{"compound": "Pb5Ge4Si3", "space_group": "P3m1", "method": "PET-OMat-S (machine-learned potential)", "ΔE_f [eV atom⁻¹]": 0.31}
{"compound": "kesterite Ag2ZnSiS4", "method": "HSE06 hybrid DFT", "ΔE_f [eV atom⁻¹]": -0.61}
{"compound": "tetragonal MoPtZn", "space_group": "P4mm", "method": "HSE06 hybrid DFT", "ΔE_f [eV atom⁻¹]": -0.22}
{"compound": "rhombohedral Ga2Al5P4Bi3", "space_group": "R3m", "method": "PET-MAD-S 1.6 (machine-learned potential)", "ΔE_f [eV atom⁻¹]": -0.27}
{"compound": "CuAl3P2Se2", "space_group": "P-4m2", "method": "DFT (PBEsol)", "ΔE_f [eV atom⁻¹]": -0.58}
{"compound": "NbIr3", "space_group": "P63/mmc", "method": "AM05", "remark": "doubtful: it includes the strain energy of another functional's geometry", "ΔE_f [eV atom⁻¹]": -0.62}
{"compound": "orthorhombic ordered Mg1.5Zn0.5Au", "space_group": "Cmmm", "method": "AM05", "remark": "doubtful: it includes the strain energy of another functional's geometry", "ΔE_f [eV atom⁻¹]": -0.42}
{"compound": "tetragonal CuSbSiTe4", "space_group": "I-4", "method": "HSE06 hybrid DFT", "ΔE_f [eV atom⁻¹]": -0.03}